First-principles data

Crystal & Space group & Method & Lowest optical phonon frequency at Γ (imaginary shown as negative) [cm^-1] \\
\hline
HgBr & I4/mmm & r²SCAN+D3(BJ) & 35.95 \\
BaSnO2 & P4mm & rev-vdW-DF2 & 127.6 \\